Calculated properties

[r2SCAN+rVV10] otherwise H-passivated (110) surface of Si, band of the bend of SiH bonded to three Si (4 modes per cell) at the reacting site after the step SiH3CH3(g) → SiH2CH3* + H* (at two bonded surface atoms (bare Si and bare Si)), cell covering 1.3 square nanometres (remark: not checked against measurements; the product may have lower forms): infrared intensity I_⊥ (per cell, field perpendicular to the surface plane) = 2.4 km/mol